DFT results

| Formula | System | Method | Remark | Result |
|---|---|---|---|---|
| gas-phase ligand exchange W((CH3)3CN)2(N(CH3)2)2 + SiH2Cl2 → W((CH3)3CN)2(N(CH3)2)Cl + SiH2ClN(CH3)2 | - | transition-state theory with Eckart tunneling on r2SCAN-D4//ωB97X-D3(BJ) | not checked against measurements; overstated, as the saddle lies below the reactants | log10 of the rate constant in cm³ molecule⁻¹ s⁻¹ (100 °C, high-pressure limit) -19.7; log10 of the rate constant in cm³ molecule⁻¹ s⁻¹ (200 °C, high-pressure limit) -19.2; log10 of the rate constant in cm³ molecule⁻¹ s⁻¹ (300 °C, high-pressure limit) -18.8; log10 of the rate constant in cm³ molecule⁻¹ s⁻¹ (400 °C, high-pressure limit) -18.5 |
| bare Si(111), with adatoms and rest atoms (2×2) | C atom (in C3H9Si; bonded to 3 H and Si; one of 3 alike) of reacted SiMe3Cl (split into C3H9Si (on Si) and Cl (on Si)), coverage 0.65 per nm² | r2SCAN ΔSCF on r2SCAN+rVV10 geometries | its lab check passed, but had no case like this; the real surface's full reconstruction is left out; other products may be lower | core-level C 1s binding energy (from the vacuum level of the adsorbate-free surface, calibrated to one measured line) 288.65 eV |
| amorphous indium gallium zinc oxide with an atomic ratio of In:Ga:Zn = 1:4:1 | O atom (bonded to 3 Ga at 1.83 to 2.04 Å), defect-free, quenched sample 5 | r2SCAN with semicore states | such values missed their lab check; a learned potential made the glass | quadrupole coupling C_Q of ¹⁷O 4.26 MHz |
| oxygen vacancy near the a-La2O3/a-HfO2 interface | 0.5 Å into the amorphous HfO2 from interface 1, at a site bonded to 2 Hf + 2 La | TASK | one site in one model; the glass itself may hold the carrier; the same calculation in HSE06 missed its lab check | transition level above valence band of amorphous La2O3 (-1/-2) 3.96 eV |
| the reaction HCOOH* → HCO* + OH* on Ir(100) | - | rev-vdW-DF2 | not checked against measurements | reaction energy (each species adsorbed separately) -0.74 eV |
| amorphous In-Ga-Zn oxide (In:Ga:Zn = 2:1:2) | Zn atom (neighbours O at 1.92, 1.97 and 2.14 Å; H at 1.61 Å; nearest metal Ga at 2.97 Å; 1.61 Å from the defect) at an O vacancy holding one H (charge -1; as H on metal; the missing O was bonded to 1 In, 1 Ga and 1 Zn; nearest metals Ga at 1.5 Å, Zn at 1.9 Å, In at 2.0 Å, Zn at 3.4 Å and Zn at 3.7 Å) | LAK ΔSCF on r2SCAN geometries | not checked against measurements; a learned potential made the glass; it may ionize in a larger cell; metals trap two of the electrons, and in HSE06 such forms are almost never as stable as charge +1; without the cell's charged background, about 0.2 eV higher per unit of positive charge | core-level Zn 2p binding-energy shift (relative to its element's mean in the defect-free film) 0.27 eV |
| hydroxylated monoclinic ZrO2(-111), with 4.5 bridging OH per nm² | surface O atom (bonded to 3 Zr, and to Zr of the adsorbate; 0.9 Å below the adsorbate-free surface's top heavy atom) beside the adsorbed product of the step O-H* + O-Zr(C5H5)(NMe2)2* → (O)2Zr(C5H5)(NMe2)* + HNMe2 (earlier: ZrCp(NMe2)3 binds at O-H and loses NMe2 as HNMe2), coverage 0.75 per nm² | PBEsol ΔSCF on r2SCAN+rVV10 geometries | its lab check passed, but had no case like this; the product may have lower forms | core-level O 1s binding energy (from the vacuum level of the adsorbate-free surface, calibrated to one measured line) 534.54 eV; core-level O 1s binding-energy shift (relative to the substrate's own line) -0.29 eV |
| Mg_i in amorphous Si4O5N2 | charge 0, mean over cells' lowest sites | PBEsol on r2SCAN geometries | not checked against measurements; a learned potential made the glass | solution energy (against bulk Mg) -0.56 eV; solution energy (against a free Mg atom) -2.28 eV |